Calculated properties

## T-phase (P42/nmc) Hf<sub>0.5</sub>Zr<sub>0.5</sub>O<sub>2</sub> (101) film with 5 layers of metal ions and vacuum on both sides, indexed on a 3.6 × 3.6 × 5.2 Å cell, Hf and Zr in alternate planes, with 3 H2O taken up on each face per 45 Å² cell
r²SCAN+rVV10 results
remark: not checked against measurements; it may have no barrier to the lower form; sensitive to the arrangement of H; only metastable
spacing between cation layers 1 and 2 (counted from the face with the higher vacuum level): 3.036 Å
spacing between cation layers 2 and 3 (counted from the face with the higher vacuum level): 2.976 Å
spacing between cation layers 3 and 4 (counted from the face with the higher vacuum level): 2.974 Å
spacing between cation layers 4 and 5 (counted from the face with the higher vacuum level): 3.009 Å

## T-phase (P42/nmc) HfO<sub>2</sub> (001) film with 4 layers of metal ions and vacuum on both sides, indexed on a 3.6 × 3.6 × 5.2 Å cell, with 2 H2O taken up on each face per 25 Å² cell
r²SCAN+rVV10 results
remark: not checked against measurements; the film left that phase as it relaxed, and what it became depends on the search
spacing between cation layers 1 and 2 (counted from the surface, mean of both faces): 2.629 Å
spacing between cation layers 2 and 3 (counted from the surface, mean of both faces): 2.613 Å

## T-phase (P42/nmc) ZrO<sub>2</sub> (110) film with 6 layers of metal ions and vacuum on both sides, indexed on a 3.6 × 3.6 × 5.2 Å cell, with 2 × (O replaced by 2 F) on each face per 26 Å² cell
r²SCAN+rVV10 results
remark: not checked against measurements; it may have no barrier to the lower form; only metastable
spacing between cation layers 1 and 2 (counted from the face with the higher vacuum level): 2.676 Å
spacing between cation layers 2 and 3 (counted from the face with the higher vacuum level): 2.496 Å
spacing between cation layers 3 and 4 (counted from the face with the higher vacuum level): 2.574 Å
spacing between cation layers 4 and 5 (counted from the face with the higher vacuum level): 2.477 Å
spacing between cation layers 5 and 6 (counted from the face with the higher vacuum level): 2.752 Å